First-principles data

At the RPBE level, P diffusion along the (10-13)[1-210] symmetric tilt grain boundary in hcp Ru (remark: the same calculation in r2SCAN missed its lab check) shows an activation energy including any defect formation (along [1-210]) of 2.54 eV, an activation energy including any defect formation (along [30-3-2]) of 3.69 eV, an activation energy in the easiest direction minus the bulk's of -0.81 eV and an activation energy in the easiest direction minus the bulk's, plus the segregation energy of -1.84 eV.
According to DFT (PBEsol), S diffusion along the Σ9 (114)[1-10] symmetric tilt grain boundary in fcc Cu (remark: the same calculation in r2SCAN missed its lab check) has an activation energy including any defect formation (along [1-10]) of 1.26 eV, an activation energy including any defect formation (along [22-1]) of 1.48 eV, an activation energy in the easiest direction minus the bulk's of -0.36 eV and an activation energy in the easiest direction minus the bulk's, plus the segregation energy of -0.85 eV.
According to DFT (r2SCAN), intragranular diffusion of B in bulk Rh (remark: this method missed its lab check) has an activation energy including any defect formation of 2.17 eV.
At the DFT (r2SCAN) level, copper interfacial diffusion at the coincidence-lattice interface of Ru(0001) against N-terminated TiN(111) (16:13 supercell match, relative rotation 13.9°, with the strain (0.3% and 0.3%) applied to TiN) (remark: this method missed its lab check; an idealized interface; not relaxed in its magnetic state) shows an activation energy including any defect formation (along [2-1-10]) of 2.98 eV, an activation energy including any defect formation (along [01-10]) of 2.98 eV, an activation energy in the easiest direction minus the bulk's of -1.76 eV and an activation energy in the easiest direction minus the bulk's, plus the segregation energy of -2.55 eV.
At the DFT (r2SCAN) level, intragranular diffusion of Mg in bulk Mo (remark: this method missed its lab check) shows an activation energy including any defect formation of 4.32 eV.
At the RPBE level, Cl diffusion in bulk fcc Ag (remark: the same calculation in r2SCAN missed its lab check) shows an activation energy including any defect formation of 0.91 eV.
At the DFT (PBEsol) level, Ge migration along the fcc Ir Σ11 (113)[1-10] symmetric tilt GB (remark: the same calculation in r2SCAN missed its lab check) shows an activation energy including any defect formation (along [1-10]) of 2.86 eV, an activation energy including any defect formation (along [33-2]) of 3.72 eV, an activation energy in the easiest direction minus the bulk's of -1.01 eV and an activation energy in the easiest direction minus the bulk's, plus the segregation energy of -1.59 eV.
At the rev-vdW-DF2 level, O diffusion along the coincidence interface of Cu(111) with two sheets of graphene (matched at 12:13 surface cells, rotated by 16.1°, graphene strained by -1.5% and -1.5%) (remark: the same calculation in r2SCAN missed its lab check; an idealized interface) shows an activation energy including any defect formation (along [-101]) of 0.39 eV, an activation energy including any defect formation (along [1-21]) of 0.39 eV, an activation energy in the easiest direction minus the bulk's of -0.12 eV and an activation energy in the easiest direction minus the bulk's, plus the segregation energy of -1.71 eV.
According to RPBE, Si diffusion along the Σ11 (332)[1-10] symmetric tilt grain boundary in bcc W (remark: the same calculation in r2SCAN missed its lab check) has an activation energy including any defect formation (along [1-10]) of 3.48 eV, an activation energy including any defect formation (along [11-3]) of 2.54 eV, an activation energy in the easiest direction minus the bulk's of -2.15 eV and an activation energy in the easiest direction minus the bulk's, plus the segregation energy of -3.31 eV.
According to RPBE, Mg diffusion along the Σ19 (331)[1-10] symmetric tilt grain boundary in fcc Al (remark: the same calculation in r2SCAN missed its lab check) has an activation energy including any defect formation (along [1-10]) of 0.93 eV and an activation energy including any defect formation (along [11-6]) of 1.16 eV.